DFT results

Sr2AuZnSn2 (P-6m2, #187)
functional: r²SCAN
average net Bader charge per Sr atom: 1.43 e
average net Bader charge per Au atom: -1.14 e
average net Bader charge per Zn atom: -0.27 e
average net Bader charge per Sn atom: -0.73 e

Ag2AlTeSe4 (P1)
functional: r²SCAN+rVV10
average net Bader charge per Ag atom: 0.34 e
average net Bader charge per Al atom: 2.20 e
average net Bader charge per Te atom: 0.56 e
average net Bader charge per Se atom: -0.86 e

NiGaTeO6 (P-31c)
functional: r²SCAN+U
average net Bader charge per Ni atom: 1.46 e
average net Bader charge per Ga atom: 2.02 e
average net Bader charge per Te atom: 3.41 e
average net Bader charge per O atom: -1.15 e

Hf4NbRu5 (P4/mmm, #123)
functional: r²SCAN
average net Bader charge per Hf atom: 1.57 e
average net Bader charge per Nb atom: 1.14 e
average net Bader charge per Ru atom: -1.49 e

YRe2 (P63/mmc, #194)
functional: r²SCAN
average net Bader charge per Y atom: 1.62 e
average net Bader charge per Re atom: -0.81 e

Ti3AlB4 (Pmmm, #47)
functional: r²SCAN
average net Bader charge per Ti atom: 1.38 e
average net Bader charge per Al atom: 0.32 e
average net Bader charge per B atom: -1.12 e

SrNiF6 (R-3, #148)
functional: r²SCAN+U
average net Bader charge per Sr atom: 1.78 e
average net Bader charge per Ni atom: 1.89 e
average net Bader charge per F atom: -0.61 e

Mn2Co2GaGe (Pmc21, #26)
functional: r²SCAN
average net Bader charge per Mn atom: 0.57 e
average net Bader charge per Co atom: -0.36 e
average net Bader charge per Ga atom: -0.06 e
average net Bader charge per Ge atom: -0.35 e

YCu4ZnGa2 (R-3m)
functional: r²SCAN
average net Bader charge per Y atom: 1.69 e
average net Bader charge per Cu atom: -0.42 e
average net Bader charge per Zn atom: 0.17 e
average net Bader charge per Ga atom: -0.09 e

Sr3Co2CmO8 (Cm)
functional: r²SCAN+U
average net Bader charge per Sr atom: 1.59 e
average net Bader charge per Co atom: 1.59 e
average Bader charge of Cm: 2.09 e
average net Bader charge per O atom: -1.25 e

ErTl3 (Pm-3m)
functional: r²SCAN
average net Bader charge per Er atom: 1.49 e
average net Bader charge per Tl atom: -0.50 e

CaMg2Pd4Sn (R-3m, #166)
functional: r²SCAN
average net Bader charge per Ca atom: 1.33 e
average net Bader charge per Mg atom: 1.56 e
average net Bader charge per Pd atom: -1.21 e
average net Bader charge per Sn atom: 0.38 e

Sr3Pt2Au (Cmmm, #65)
functional: r²SCAN
average net Bader charge per Sr atom: 1.36 e
average net Bader charge per Pt atom: -1.48 e
average net Bader charge per Au atom: -1.12 e

La3Pd3Ge (Imm2)
functional: r²SCAN
average net Bader charge per La atom: 1.45 e
average net Bader charge per Pd atom: -1.17 e
average net Bader charge per Ge atom: -0.82 e

Mg3WRh4 (I4/mmm, #139)
functional: r²SCAN
average net Bader charge per Mg atom: 1.59 e
average net Bader charge per W atom: 0.85 e
average net Bader charge per Rh atom: -1.41 e

V2W3Mo2 (C2/m, #12)
functional: r²SCAN
average net Bader charge per V atom: 0.66 e
average net Bader charge per W atom: -0.25 e
average net Bader charge per Mo atom: -0.29 e

SmNiSi3 (Cmmm, #65)
functional: r²SCAN
average net Bader charge per Sm atom: 1.49 e
average net Bader charge per Ni atom: -0.88 e
average net Bader charge per Si atom: -0.20 e

Fr2KZrOF5 (I4mm, #107)
functional: r²SCAN
average net Bader charge per Fr atom: 0.92 e
average net Bader charge per K atom: 0.89 e
average net Bader charge per Zr atom: 2.71 e
average net Bader charge per O atom: -1.29 e
average net Bader charge per F atom: -0.83 e

Cu2AuSiS4 (I-42m, #121)
functional: r²SCAN
average net Bader charge per Cu atom: 0.60 e
average net Bader charge per Au atom: 0.26 e
average net Bader charge per Si atom: 2.63 e
average net Bader charge per S atom: -1.02 e

NdIr3B2 (P6/mmm, #191)
functional: r²SCAN
average net Bader charge per Nd atom: 1.64 e
average net Bader charge per Ir atom: -0.56 e
average net Bader charge per B atom: 0.02 e

CN5S5O3F (P-1, #2)
functional: r²SCAN+rVV10
average net Bader charge per C atom: 1.92 e
average net Bader charge per N atom: -1.51 e
average net Bader charge per S atom: 2.06 e
average net Bader charge per O atom: -1.33 e
average net Bader charge per F atom: -0.73 e

TaNi6Cu (P-6m2, #187)
functional: r²SCAN
average net Bader charge per Ta atom: 1.29 e
average net Bader charge per Ni atom: -0.24 e
average net Bader charge per Cu atom: 0.13 e

PdAuIn2 (P-3m1, #164)
functional: r²SCAN
average net Bader charge per Pd atom: -0.61 e
average net Bader charge per Au atom: -0.78 e
average net Bader charge per In atom: 0.69 e

BaAl3 (Pmma)
functional: r²SCAN
average net Bader charge per Ba atom: 1.13 e
average net Bader charge per Al atom: -0.38 e

Ni2Ga2Si (P-3m1, #164)
functional: r²SCAN
average net Bader charge per Ni atom: -0.51 e
average net Bader charge per Ga atom: 0.38 e
average net Bader charge per Si atom: 0.27 e

LaY4Ag5 (P4/mmm, #123)
functional: r²SCAN
average net Bader charge per La atom: 1.24 e
average net Bader charge per Y atom: 1.60 e
average net Bader charge per Ag atom: -1.53 e

Zr6ZnTe2 (P-62m)
functional: r²SCAN
average net Bader charge per Zr atom: 0.86 e
average net Bader charge per Zn atom: -1.67 e
average net Bader charge per Te atom: -1.73 e

CsCrVCl6 (P312, #149)
functional: r²SCAN+U+rVV10
average net Bader charge per Cs atom: 0.90 e
average net Bader charge per Cr atom: 1.66 e
average net Bader charge per V atom: 1.47 e
average net Bader charge per Cl atom: -0.67 e

GdYCF2 (P3m1, #156)
functional: r²SCAN
average net Bader charge per Gd atom: 1.90 e
average net Bader charge per Y atom: 2.04 e
average net Bader charge per C atom: -2.24 e
average net Bader charge per F atom: -0.85 e

Ni3PtZn4 (Pmmm, #47)
functional: r²SCAN
average net Bader charge per Ni atom: -0.17 e
average net Bader charge per Pt atom: -0.91 e
average net Bader charge per Zn atom: 0.35 e

Ca2GaGe2 (P4/mbm, #127)
functional: r²SCAN
average net Bader charge per Ca atom: 1.33 e
average net Bader charge per Ga atom: -0.41 e
average net Bader charge per Ge atom: -1.13 e

Li2TcI6 (R-3, #148)
functional: r²SCAN+rVV10
average net Bader charge per Li atom: 0.90 e
average net Bader charge per Tc atom: 1.03 e
average net Bader charge per I atom: -0.47 e